Q: What does LDA (VWN) give for Mn2PtPdNi2 (P4/mmm, #123) (at 2 gigapascals)?
A: The density of electronic states g(E) within roughly 0.2 eV on either side of the Fermi level is 1.228 states/eV per atom, the spin polarization near E_F is -7.24 % and the largest atomic spin magnetic moment is 3.362 μB.

Q: What does HSE06 hybrid DFT give for CaCuAsF (P4/nmm, #129) (ε_[100] = +1%, uniaxial)?
A: The density of electronic states g(E) within roughly 0.2 eV on either side of the Fermi level is 0.179 states/eV per atom, the strain energy is 0.335 meV/atom and the axial stress under uniaxial loading (tensile positive) is 0.490 GPa.

Task: estimate the GGA-PBEsol result for LaAu4Al3 (P4/mmm, #123).
Answer: density of electronic states g(E) within roughly 0.2 eV on either side of the Fermi level 0.540 states/eV per atom

Task: estimate the r2SCAN meta-GGA result for BaAl2SnO6 (P4/mmm, #123).
Answer: density of electronic states g(E) within roughly 0.2 eV on either side of the Fermi level 0.132 states/eV per atom